Calculated properties

- cubic yttria (space group Ia-3), Si–vacancy defect pair (Si(Y)–V(Y)), charge -1, spin 1/2, on the Y site with 6 O at a mean 2.28 Å and the Y site with 6 O at a mean 2.28 Å, about C1 symmetry, nucleus: Y with 6 O at 2.24 to 2.35 Å, 5.32 Å from the atom with the most spin: PBEsol on HSE06 geometries (remark: this charge is never the stable one; the isotropic part lacks core polarization) isotropic part of the ⁸⁹Y hyperfine tensor -0.56 MHz, Y-89 axial HFCC b (A∥ = a_iso + 2b) -0.37 MHz
- HfZrO4 (space group Pc), N on O's site next to Y on Zr's site, polar orthorhombic phase, Hf and Zr in alternate (001) planes, charge +1, spin 1/2, on the O site with 2 Hf and 1 Zr at a mean 2.11 Å, about C1 symmetry, nucleus: Y with 7 O at 2.15 to 3.02 Å and 1 N at 2.62 Å, part of the defect, 2.62 Å from the atom with the most spin: PBEsol on HSE06 geometries (remark: the isotropic part lacks core polarization) isotropic part of the ⁸⁹Y hyperfine tensor -15.4 MHz, Y-89 axial HFCC b (A∥ = a_iso + 2b) -2.85 MHz
- HfO2 (space group Pca21), Y on Hf's site next to a vacancy of O, charge 0, spin 1/2, on the O site with 3 Hf at a mean 2.10 Å, about C1 symmetry, nucleus: Y with 7 O at 2.21 to 3.01 Å, part of the defect, 3.79 Å from the atom with the most spin: r2SCAN on HSE06 geometries (remark: hardly checked against measurements for such a metal; the electron may be partly the host's own; the isotropic part lacks core polarization) isotropic part of the ⁸⁹Y hyperfine tensor -78.6 MHz, Y-89 axial HFCC b (A∥ = a_iso + 2b) -7.08 MHz